| compound | system | method | mean Bader charge of Si [e] | mean Bader charge of Hf [e] | mean Bader charge of Zr [e] | mean Bader charge of O [e] |
|---|---|---|---|---|---|---|
| Si-substituted Pbca Hf$_{0.5}$Zr$_{0.5}$O$_{2}$ (antipolar orthorhombic), Si/(all cations) = 6.25% | on a (001) polar-phase template at +1% epitaxial strain, in its own energetically favored orientation, one Hf$_{15}$Zr$_{15}$Si$_{2}$O$_{64}$ quasirandom configuration | r²SCAN+rVV10 | 3.26 | 2.73 | 2.69 | -1.37 |